Computed values

## cubic calcium indium oxide (space group No. 227)
r2SCAN+rVV10 results
CBM effective mass: 0.32 mₑ

## monoclinic Ba4CdSn11O16 (space group No. 6)
r2SCAN, without spin-orbit coupling, over all directions results
CBM effective mass: 2.86 mₑ

## rhombohedral LiTbS2 (space group No. 166)
r2SCAN results
CBM effective mass: 0.45 mₑ

## tetragonal NaInGeSe4 (space group No. 82)
r2SCAN+rVV10, without spin-orbit coupling, over all directions results
CBM effective mass: 0.29 mₑ